Calculated properties

With r²SCAN, we obtain for a P atom occupying a Sn lattice site (P_Sn) (next to 2 Ge and 2 Sn) in Sn2GeSi (space group I2_12_12_1, #24) (substituted fraction x = 1/16) a length of lattice vector a of 6.054 Å, a lattice parameter b of 6.060 Å, a c-axis lattice parameter of 11.93 Å, an average bond length at the dopant site (4 nearest neighbors) of 2.575 Å and a per-atom volume change ΔV/V_0 of -1.420 %.